First-principles data

At the DFT-r2SCAN level, dissolved Ta in WSi2 (I4/mmm) (rich limits set by the pure elements or spontaneous vacancies, ignoring other compounds) (remark: this method missed its lab check; may not be converged with the cell's size; this route is in doubt) shows an equilibrium activation energy for diffusion by the W vacancy mechanism, relative to its most stable site (W-rich limit) of 10.43 eV and an equilibrium activation energy for diffusion by the W vacancy mechanism, relative to its most stable site (Si-rich limit) of 9.49 eV.